Computed values

In the lab, MgO (Fm-3m) shows a bulk modulus of 162.2 GPa (298 K, isothermal). Calculations on SOD-MgO with PBEsol yield a B0 of 99 GPa.
With PBEsol, we obtain for Zn4SO3 (space group P-43m) (remark: doubtful) a direction-averaged lattice contribution to the thermal conductivity at 300 K of 19.55 W/m-K.
With HSE06, we obtain for Na₂PtSe₂ (space group Cmc2₁) (-1.2% [010] uniaxial strain) a lowest ω_opt(Γ) (< 0 if imaginary) of 18.83 cm⁻¹.
With rVV10, we obtain for Ti4S5Te3 (space group P3m1) (+1.2% uniaxial strain along [11-20]) a mean atomic volume of 23.1 A^3/atom.
Calculations on AlGa₃Mg₂O₈ (space group R3̄m) with r2SCAN yield a harmonic average of the effective mass of holes over crystal directions of 1.433 m_e, a frequency of the highest optical mode at Γ in the computed cell of 717.7 cm⁻¹ and an energy relative to the composition-weighted average of MgAl₂O₄ and MgGa₂O₄ in their Fd3̄m forms of 5.443 meV atom⁻¹.
With HSE06, we obtain for Sr2Zn3Al4Si (space group P-4m2) a calculated Eg of 0.00 eV.
Calculations on wurtzite GaN (space group P6₃mc) (+2.4% [112̄0] uniaxial strain) with rMS-RPBEl yield an E_strain of 5.069 meV atom⁻¹ and a tension-positive uniaxial stress of 6.851 GPa.
With RPA@r2SCAN, we obtain for Rh₅Ta (space group Cmmm) an E_f of -0.40 eV/atom.
With HSE06, we obtain for Pt2NiGa (space group P4/mmm) (+4.5% shear strain between [001] and [100]) a shear stress σs of 4.175 GPa.
With HSE06, we obtain for HgTe₄Zn₃ (space group Amm2) a calculated min. direct gap of 1.356 eV.
Calculations on Cd₃S₃TeZn (space group Pm) ((010) in-plane biaxial strain of +0.5%) with MN15-L yield a calculated Eg of 1.20 eV.
Calculations on CoF₆Pt (space group R3̄) ((101̄0) in-plane biaxial strain of +0.8%) with r2SCAN yield a lowest ω_opt(Γ) (< 0 if imaginary) of 143.3 cm⁻¹.
Calculations on Cl₆SnZr (space group R3̄) (+1.6% [0001] uniaxial strain) with HSE06 yield a ⟨ε⊥⟩ of -0.609 %.
With r2SCAN, we obtain for GeSiSn₂ (space group P3m1) (under biaxial strain of +1.5% in the (112̄0) plane, other dimensions fixed) a DOS within ~0.2 eV of EF of 0.207 states/eV per atom, a Fermi-surface average of vF of 4.437 10⁵ m/s, an E_strain of 4.763 meV atom⁻¹ and a mean in-plane stress σ∥ (positive = tensile) of 1.903 GPa.
Calculations on MgPb₂SnTe₄ (space group R3m) ((112̄0) in-plane biaxial strain of +2%) with CHGNet 0.3.0 (machine-learned potential) yield a mean atomic volume of 33.3 A^3/atom.
Calculations on C₄Ta₃Zr (space group Cmmm) with BLYP yield a DOS within ~0.2 eV of EF of 0.320 states/eV per atom.
With HSE06, we obtain for BGa₃P₆Sb₂ (space group Pmm2) a DOS within ~0.4 eV of EF of 0.089 states/eV per atom.
Calculations on Cu₄LaY (space group F4̄3m) (fixed LaYRu₄ cell) with PBEsol+SOC yield a DOS within ~0.2 eV of EF of 1.042 states/eV per atom.
In experiments on Lu2O3 (cubic, Ia-3), the band gap is 5.8 eV. Calculations on Lu₂O₃ (space group R3̄) with LDA yield a calculated min. direct gap of 3.667 eV.
With PBEsol, we obtain for AuLaZn₂ (space group R3m) a stiffness matrix element C13 of 61.63 GPa, a stiffness matrix element C33 of 83.01 GPa, a stiffness matrix element C44 of 17.75 GPa, a direction-averaged ωp of 4.494 eV, an ab-plane unscreened plasma frequency of 5.128 eV and a Drude ħω_p (c-axis component) of 2.828 eV.
With MS0, we obtain for GeO₆SiSr₂ (space group P2₁) a harmonic average of the effective mass of holes over crystal directions of 4.389 m_e.
Calculations on MgTi (space group P6̄m2) with r2SCAN+rVV10 (remark: doubtful: it includes the strain energy of another functional's geometry) yield an E_f of 0.06 eV/atom.
With HSEsol, we obtain for Mn2BiS (space group C2/m) a magnetic moment per atom of 2.32 μB per atom.
Calculations on half-Heusler GeIrNb with r2SCANh yield a calculated Eg of 1.37 eV.
Calculations on BaO₃Sm₂ (space group P3̄m1) with MACE-MPA-0 (machine-learned potential) yield a mean atomic volume of 17.0 A^3/atom.
With SevenNet-l3i5 (machine-learned potential), we obtain for Cd₅S₄Se (space group R3m) (remark: without LO-TO splitting) a maximum zone-center phonon frequency (no LO-TO splitting) of 270 cm⁻¹.
Calculations on Cd₃STe₃Zn (space group Pmm2) (-2% [001] uniaxial strain) with PBEsol yield a lowest ω_opt(Γ) (< 0 if imaginary) of 29.78 cm⁻¹.
Calculations on CaS₃ (space group P4̄2₁m) with r2SCAN+D3(BJ) yield a low-frequency dielectric constant of 18.3.
With r2SCAN, we obtain for Au₂S₄SiZn (space group Pmn2₁) ((001) in-plane biaxial strain of -1.2%) (remark: without LO-TO splitting) a maximum zone-center phonon frequency (no LO-TO splitting) of 518 cm⁻¹.
Calculations on Ti3Se5Te (space group P3m1) with HSE06+D3(BJ) yield a DOS within ~0.2 eV of EF of 0.175 states/eV per atom.
Calculations on Ge₃Si₃Sn₂ (space group Cmm2) with PET-MAD-S 1.6 (machine-learned potential) (remark: without LO-TO splitting) yield a maximum zone-center phonon frequency (no LO-TO splitting) of 430 cm⁻¹.
With MS-PBEl, we obtain for Al₅NbTi₂ (space group Pmmm) an E_f of -0.40 eV/atom.